Computed values

crystal	space group	functional	remark	highest-frequency Γ mode without LO–TO splitting [cm-1]
monoclinic Nb4Ru5Ag	C2/m	GGA-PBEsol	without LO-TO splitting	242
fluorite-type AuGa2	-	PET-OMAD-S (machine-learned potential)	without LO-TO splitting	146
orthorhombic HfV2N	Cmmm	GGA-PBEsol	without LO-TO splitting	647
rhombohedral Bi3InS6	R3m	MACE-MPA-0+D3(BJ) (machine-learned potential)	without LO-TO splitting	324